DFT results

intermediate formed in water when H2O2 oxidises the Si-Si bond of Si(OH)3-SiH2SiH3 (cluster model of Si), 3 further explicit waters, etchant at 1 mol/L, multistep oxidation; at this point: adduct by ωB97M-V/SMD//B3LYP-D4 -> Wiberg bond index of the Si–Si bond to the leaving group 0.83, net atomic charge of the silicon centre from intrinsic atomic orbitals 1.53 e, IAO partial charge of the leaving silicon atom 0.10 e
cubic molybdenum (Mo) in Im-3m, cubic, Al-Ti complex formed by replacing two Mo atoms with one Al and one Ti, supercell with 108 lattice sites by r2SCAN meta-GGA -> Al–Ti interatomic distance (most energetically favourable geometry identified) 5.23 Å